Calculated properties

Formula	Symmetry	Functional	Remark	Formation energy from the elements [eV atom⁻¹]
InPt₄La₂Si₃	#115	r²SCAN	-	-1.10
BaAg2SiS3Se	Cmm2	vdW-DF-C09	doubtful: it includes the strain energy of another functional's geometry	-1.00
Ag₈ScZr	#12	DFT-LDA	doubtful: it includes the strain energy of another functional's geometry	-0.10
NbTiHf₄N₆	#156	PET-OMat-S (machine-learned potential)	-	-1.66